Calculated properties

Ga4P2AsSb (space group #121) by DFT (r2SCAN) -> CBM effective mass 0.10 m_e